DFT results

According to PET-OMat-S (machine-learned potential), Ni4PtFeMn4 (#83) has an E_f of -0.09 eV/atom.

According to HSE06, monteponite (CdO) (under biaxial strain of +2% in the (110) plane, other dimensions fixed) (remark: doubtful) has a computed E_gap of 0.76 eV. Experimentally, unstrained CdO (Fm-3m) has an optical gap of 2.3 eV.

At the PET-OMat-S (machine-learned potential) level, Ga4As3N (#221) shows a shear modulus (VRH average) of 32.71 GPa, a Hill-averaged Young's modulus of 86.20 GPa, an elastic stiffness coefficient c11 of 155.4 GPa, an elastic stiffness coefficient c12 of 40.37 GPa, an elastic stiffness coefficient c44 of 22.01 GPa and a Poisson's ratio (Voigt–Reuss–Hill average) of 0.318.

At the SevenNet-0 (machine-learned potential) level, In3Cu2Ti3 (#189) shows a min. optical phonon freq. at Γ (imag. as negative) of 67.28 cm⁻¹.